First-principles data

- MgPd₂Ti (space group Cmmm): PBEsol+DMFT largest persistent d-electron local moment in the paramagnet 0.375 Bohr magnetons, largest instantaneous d-electron local moment 1.674 Bohr magnetons, quasiparticle mass enhancement 1.298
- Co₈Mo (space group I4/mmm): PBEsol+DMFT largest persistent d-electron local moment in the paramagnet 0.475 Bohr magnetons, largest instantaneous d-electron local moment 1.763 Bohr magnetons, quasiparticle mass enhancement 1.808
- AsCoV (space group Pnma): PBEsol+DMFT largest persistent d-electron local moment in the paramagnet 0.735 Bohr magnetons, largest instantaneous d-electron local moment 2.028 Bohr magnetons, quasiparticle mass enhancement 1.805
- Al₅CoY (space group P4/mmm), Zn replacing Al (12-fold site), 1 in 20: PBEsol+DMFT largest persistent d-electron local moment in the paramagnet 0.064 Bohr magnetons, largest instantaneous d-electron local moment 1.325 Bohr magnetons